First-principles data

compound & symmetry & system & theory & result \\
\hline
PtO2 & - & freestanding sheet & PBE+D3(BJ) & unit cell dimension a 3.139 Å; mean NN distance 2.047 Å; geometric thickness (center to center of the outermost atoms) 1.904 Å \\
CoPd2Ni2 & R3m & - & r2SCAN & magnetic moment 0.81 μ_B/atom \\
Bi2Se3 & - & freestanding sheet, 180°-twisted bilayer, Se-on-Bi stacking & PBE+D3 & electron affinity (EA) 5.11 eV \\
BaSrMn2O6 & P-6m2, #187 & m/n superlattice, m = 1, n = 1 & WC & magnetic moment 0.60 μ_B/atom \\
CsRbBr2 & P4/mmm & 3 + 3 superlattice & r2SCAN & volume per atom 37.8 Å³ per atom \\
SnS2 & - & freestanding sheet, 180°-twisted bilayer, S-on-Sn stacking & LDA (VWN) & calculated Eg (direct) 1.500 eV \\
Nb4AlGaC2 & P-3m1, #164 & m/n superlattice, m = 2, n = 2 & PET-OMat-S (machine-learned potential) & E_f -0.54 eV per atom \\
HfMoCN & P-3m1 & 2 + 2 superlattice & PBE & volume per atom 11.5 Å³ per atom \\